Computed values

formula; functional; remark; binding energy of the free neutral atom to the sheet (positive if bound) [eV]
an adatom of O on free-standing monolayer antimonene (buckled honeycomb); r2SCAN+rVV10; "depends on the cell's size; not checked against measurements"; 4.25
free-standing 2H-WSe2 monolayer with an adsorbed Ti atom; HSE06; "the same atoms are lower as another defect; not checked against measurements"; 0.93
Y adsorbed on free-standing single-layer InSe; HSE06; "the same atoms are lower as another defect; not checked against measurements"; 3.17
free-standing 2H-MoTe2 monolayer with an adsorbed S atom; r2SCAN+rVV10; not checked against measurements; 2.12
in-layer Sn interstitial defect in free-standing ML 1T-SnS2; HSE06; "the same atoms are lower as another defect; not checked against measurements"; 0.96
interstitial W inside the layer in free-standing monolayer 2H-WS2; HSE06; "the same atoms are lower as another defect; not checked against measurements"; 1.76
free-standing 2H-MoS2 monolayer with an adsorbed In atom; rev-vdW-DF2; "depends on the cell's size; a carrier spreads over the cell; not checked against measurements"; 1.37
free-standing 2H-MoSe2 monolayer with an adsorbed Mo atom; r2SCAN+rVV10; "the same atoms are lower as another defect; not checked against measurements"; 0.97
in-layer Hf interstitial defect in free-standing ML 1T-HfSe2; HSE06; "depends on the cell's size; the same atoms are lower as another defect; not checked against measurements"; 3.83
adatom of H on the Se face on free-standing monolayer WSSe (Janus 2H); HSE06; "the same atoms are lower as another defect; not checked against measurements"; 0.20
adsorbed Ti adatom on a free-standing pentagonal PdSe2 sheet one layer thick; r2SCAN+rVV10; not checked against measurements; 5.27
S_int inside the layer in free-standing Janus MoSSe monolayer (2H phase); r2SCAN+rVV10; "the same atoms are lower as another defect; not checked against measurements"; -1.90